Simulation summary

Task: estimate the DFT (r2SCAN) result for a Zn atom (bonded to 4 O; 2.52 Å from the defect) at an O vacancy holding one H (charge +1; as H on metal; the missing O was bonded to 4 Zn; nearest metals Zn at 1.7 Å, Zn at 2.0 Å, Zn at 2.4 Å, Zn at 2.6 Å and Zn at 3.4 Å) in a-InZnO (In:Zn = 1:3) (remark: such values missed their lab check; a learned potential made the glass; includes a lasting rearrangement of the glass).
Answer: quadrupole coupling C_Q of ⁶⁷Zn 25.0 MHz and field-gradient asymmetry η 0.48

Q: What does HSE06 on r2SCAN geometries give for a Zn atom (bonded to 4 O at 1.92 to 2.17 Å) in amorphous InGaZnO4 (cooled at 270 K/ps) (defect-free, quenched sample 1) (remark: such values missed their lab check; a learned potential made the glass)?
A: The quadrupole coupling C_Q of ⁶⁷Zn is 28.5 MHz.

Task: estimate the DFT (r2SCAN) result for a Zn atom (bonded to 4 O; 2.54 Å from the defect) at an O vacancy (charge +2; the missing O was bonded to 2 In and 2 Zn; nearest metals In at 1.8 Å, Zn at 2.2 Å, Zn at 2.5 Å, In at 2.9 Å and Zn at 3.2 Å) in amorphous In-Zn oxide (In:Zn = 1:5) (remark: such values missed their lab check; a learned potential made the glass).
Answer: quadrupole coupling C_Q of ⁶⁷Zn 28.2 MHz and field-gradient asymmetry η 0.13

Q: What does LAK on r2SCAN geometries give for a Zn atom (bonded to 5 O; 2.44 Å from the defect) at an O vacancy holding two H (charge +2; as one H on metal and a hydroxyl; the missing O was bonded to 2 In, 1 Ga and 1 Zn; nearest metals Zn at 1.9 Å, In at 2.2 Å, Ga at 2.4 Å, In at 2.6 Å and Zn at 3.2 Å) in amorphous multicomponent oxide with In, Ga and Zn cations in a mole ratio of 2:1:2 (remark: such values missed their lab check; a learned potential made the glass; the sign means little, as η is near 1)?
A: The quadrupole coupling C_Q of ⁶⁷Zn is 5.0 MHz.

Q: What does DFT (r2SCAN) give for a Zn atom (bonded to 3 O; 3.22 Å from the defect) at interstitial H (charge -1; as H on metal; nearest metals Zn at 1.7 Å, Ga at 1.8 Å, In at 2.6 Å, Ga at 3.2 Å and Zn at 3.2 Å) in amorphous multicomponent oxide with In, Ga and Zn cations in a mole ratio of 3:1:2 (remark: such values missed their lab check; a learned potential made the glass; usually not the lowest form at this charge)?
A: The quadrupole coupling C_Q of ⁶⁷Zn is -50.4 MHz and the field-gradient asymmetry η is 0.69.

Task: estimate the LAK on r2SCAN geometries result for a Zn atom (bonded to 4 O; 3.05 Å from the defect) at interstitial H (charge -1; as H on metal; nearest metals Zn at 1.7 Å, Ga at 1.7 Å, Zn at 2.9 Å, Zn at 3.0 Å and In at 3.3 Å) in amorphous multicomponent oxide with In, Ga and Zn cations in a mole ratio of 1:1:2 (remark: such values missed their lab check; a learned potential made the glass; usually not the lowest form at this charge; includes a lasting rearrangement of the glass).
Answer: quadrupole coupling C_Q of ⁶⁷Zn 33.6 MHz

Q: What does HSE06 on r2SCAN geometries give for a Zn atom (bonded to 4 O; 3.05 Å from the defect) at interstitial H (charge -1; as H on metal; nearest metals In at 1.8 Å, Zn at 2.3 Å, In at 2.8 Å, Zn at 3.0 Å and Zn at 3.1 Å) in amorphous multicomponent oxide with In, Ga and Zn cations in a mole ratio of 4:2:3 (remark: such values missed their lab check; a learned potential made the glass; usually not the lowest form at this charge)?
A: The quadrupole coupling C_Q of ⁶⁷Zn is 30.1 MHz.

Q: What does LAK on r2SCAN geometries give for a Zn atom (bonded to 4 O; 3.82 Å from the defect) at an O vacancy (charge 0; the missing O was bonded to 2 In and 2 Zn; nearest metals Zn at 2.1 Å, In at 2.3 Å, Zn at 2.3 Å, In at 2.5 Å and Zn at 2.9 Å) in amorphous multicomponent oxide with In, Ga and Zn cations in a mole ratio of 5:1:6 (remark: such values missed their lab check; a learned potential made the glass; it may ionize in a larger cell)?
A: The quadrupole coupling C_Q of ⁶⁷Zn is 20.6 MHz.